DFT results

When CaTiCu2Ge (calcium titanium copper germanide) (space group I-4m2) is calculated with r2SCAN meta-GGA, the formation energy from the elements is -0.24 eV/atom. We ran SevenNet-l3i5 (machine-learned potential) on Hf3ScP4 (hafnium scandium phosphide) (space group P3m1) and found that its lowest zone-center optical phonon frequency (negative if imaginary) is 63.52 1/cm. We ran r2SCAN meta-GGA on MgZnPb2As4 (space group I-4) and found that its atomic volume is 27.9 Å³ per atom. We ran r2SCAN meta-GGA on Ni2ZnSb (nickel zinc antimonide) (space group Fm-3m) and found that its formation energy from the elements is -0.08 eV/atom. When ordered Si3Mo0.5W0.5Co2 (space group I4/mmm) is calculated with DFT-LDA (remark: doubtful: it includes the strain energy of another functional's geometry), the formation energy from the elements is -0.37 eV/atom. We ran HSE06 hybrid DFT on Mg6AlIn (space group P4/mmm) and found that its calculated band gap is 0.00 eV. We ran AM05 on half-Heusler GePdZr and found that its calculated band gap is 0.69 eV. When intermetallic W3Mn (space group Fm-3m) is calculated with HSE06 hybrid DFT, the net spin moment is 0.54 μ_B/atom.